Computed values

r2SCAN+D3(BJ) predicts that monoclinic NbZrSe2Te2 (No. 12) (remark: without LO-TO splitting) has a top optical phonon of 259 cm⁻¹.

SOGGA gives tetragonal FePd2Ni5 (No. 139) (at p = 6 GPa) a calculated band gap of 0.00 eV.

r²SCAN gives hexagonal RuCo5Cu2 (No. 187) (strained +1.12% in shear between [11-20] and [0001]) a net moment of 1.18 μB per atom.

In the lab, CdSnAs2 (I-42d) shows a band gap of 0.26 eV (chalcopyrite, 298 K). HSE predicts that chalcopyrite CdSnAs2 has a calculated band gap of 0.28 eV.

PBEsol+D3(BJ) predicts that rhombohedral CsICl6 (No. 148) ((0001) biaxial strain, ε_∥ = -4.5%, ε_⊥ = 0) has a mean electron mass of 1.02 electron masses.

HSE gives rhombohedral BaAuCu2 (No. 166) a calculated band gap of 0.00 eV.

GGA-PBEsol predicts that Hf2PtNiSi4 (Pm) (-0.75% biaxial strain in the (001) plane) has a volume of 14.6 Å³ per atom.

HLE16 gives Tl2SCl4Br2 (I4/mmm) a mean electronic relative permittivity of 3.622 and a long-wavelength refractive index (mean over directions) of 1.903.

r²SCAN gives cubic PdBr2 (No. 205) a density of states within about 0.4 eV of the Fermi level of 0.636 states/eV per atom, an elastic constant C11 of 48.18 GPa, an elastic constant C12 of 77.91 GPa and an elastic constant C44 of 10.82 GPa.

PET-OMat-S (machine-learned potential) gives orthorhombic InGa2Sb3 (No. 44) a lowest optical phonon at the zone centre (negative if imaginary) of 43.43 cm⁻¹.

In the lab, SnO2 (rutile, P42/mnm) shows a formation enthalpy of -138.8 kcal/mol. HSE predicts that pyrite-type SnO2 (remark: doubtful: it includes the strain energy of another functional's geometry) has an energy of formation of -1.62 eV per atom.

r2SCAN+rVV10 predicts that Pd2CuIn (P4/mmm) has an energy of formation of -0.44 eV per atom.